Computed values

r²SCAN gives Co<sub>4</sub>Ni in I4/m a formation enthalpy of 0.01 eV/atom.
r²SCAN predicts that Ca3Rh7B2 in R-3m has a G-modulus of 57 GPa and an elastic modulus (E) of 150 GPa.